Computed values

When tetragonal Cd2SSe (space group P4/mmm) is calculated with revPBE, the mean atomic volume is 22.7 Å³ per atom.
We ran r²SCAN on awaruite (Ni3Fe) and found that its density of states within about 0.2 eV of the Fermi energy is 0.598 states/eV per atom, its spin polarization around the Fermi energy is -56.45 % and its largest atomic spin magnetic moment is 3.168 Bohr magnetons. As measured, Ni3Fe (Pm-3m) has an ordered moment of 3 μB (for Fe, ordered alloy, approximate value, neutron scattering).